Simulation summary

[hybrid DFT (HSE06)] O vacancy in the vicinity of the a-SiO₂/a-La₂O₃ interface, site in the amorphous SiO₂ film, 6.0 Å off interface 1, CN = 2 (Si) (remark: one site in one model): integrated spin density in charge state -2 = 0.00 Bohr magnetons, shortest distance between Si atoms on opposite sides of the vacancy, charge state -2 = 5.28 angstrom
[harmonic transition-state theory on RPBE//rev-vdW-DF2] MeCp–SiCl bond breaking, cyclo[C(CH₃)(SiCl)CHCHCHCH]* → (MeCp)* + SiCl*, on Si-terminated HfSi (210) (lattice parameters b < c < a) (remark: a lower path, on which other bonds change too, may exist): log10(k_f/s⁻¹) at 200 °C = 6.5, log10(k_f/s⁻¹) at 300 °C = 7.7, log10(k_f/s⁻¹) at 400 °C = 8.5, 300 °C reverse rate constant per site at unit coverages, log10(k/s⁻¹) = 5.3
[DFT (r2SCAN)] Zn₄SeS₃ (P-43m), copper atom occupying a zinc lattice site, atomically ordered alloy (remark: the spin is unsure): number of unpaired electrons in the 0 charge state = 1, number of unpaired electrons in the -1 charge state = 0.0, Cu local moment for q = 0 (PAW sphere) = 0.39 Bohr magnetons
[r2SCAN+rVV10] layered hexagonal (held flat) Al0.75Sc0.25N with Hf on 4.17% of the cation sites and C on 4.17% of the anion sites, stress-free, one quasi-random Al34Sc12Hf2C2N46 cell (remark: not checked against measurements): energy relative to the wurtzite phase = 103.0 meV per formula unit
[ωB97X-D3(BJ)] product complex for the gas-phase ligand-exchange reaction MoBr₄ + AlI₃ → MoBr₃I + AlBrI₂, 2S+1 = 3: ΔS with respect to the free reactants at 298 K and 1 bar = -170.2 J/(mol K), length of the extra bromine-aluminum bond connecting the two reaction partners = 2.43 angstrom, Br-Al MBO (additional reactant–reactant bond) = 0.61, sum of Hirshfeld atomic charges Σq over the fragment from reactant 1 = 0.07 e, fragment spin population of reactant 1 = 1.92
[hybrid DFT (HSE06)] alpha-quartz SiO₂ (P3₂21), tin–germanium defect pair (Sn_Si–Ge_Si), charge -1, spin 1/2, about C1 symmetry, nucleus: Ge with 4 O at 1.71 to 1.75 Å, part of the defect, 3.0 Å from the atom with the most spin (remark: a lower, rearranged state exists; the isotropic part lacks core polarization): isotropic ⁷³Ge hyperfine constant = 2.91 MHz, ⁷³Ge dipolar hyperfine constant T (A∥ = a_iso + 2T) = 0.27 MHz
[HSE06 ΔSCF on r2SCAN+rVV10 geometries] fluorinated wurtzite ZnO(10-10), with 11.9 F per nm², Cl atom (in Cl3Ti; bonded to Ti, and to 2 Zn of the surface) of reacted TiCl4 (split into Cl3Ti (on F, O and Zn) and Cl (on Zn)), coverage 0.75 per nm² (remark: its lab check passed, but had no case like this; the surface is metastable, as it has a lower form; other products may be lower): BE(Cl 2p3/2) relative to E_vac of the surface prior to adsorption (single-line experimental calibration) = 206.18 eV
[HSE06 on r2SCAN geometries] amorphous InGaO_x (In/Ga = 2/1), O atom (bonded to 3 In and 1 Ga at 2.00 to 2.29 Å), pristine, quenched model 7 (remark: such values missed their lab check; a learned potential made the glass; the sign means little, as η is near 1): C_Q(¹⁷O) = -2.11 MHz